Simulation summary

Q: What does CHGNet 0.3.0 (machine-learned potential) give for RbCrS2O8 (No. 147)?
A: The lowest zone-centre optic mode frequency (negative when imaginary) is 63.30 1/cm.

Q: What does r²SCAN give for Ba2FeTaO6 (No. 123) (remark: not the ground state)?
A: The formation enthalpy is -2.9 eV/atom.